Simulation summary

Within DFT (r2SCAN), a Ga atom (bonded to 4 O; 3.85 Å from the defect) at interstitial H (charge -1; as H on metal; nearest metals In at 1.7 Å, Ga at 2.5 Å, Ga at 2.6 Å, Ga at 3.3 Å and Ga at 3.3 Å) in amorphous InGaZnO_x (In/Ga/Zn molar ratio 2/2/1) (remark: such values missed their lab check; a learned potential made the glass; the structure isn't a minimum in HSE06; usually not the lowest form at this charge) is found to have a ⁷¹Ga quadrupolar coupling constant C_Q of 17.1 MHz and a η (EFG) of 0.63.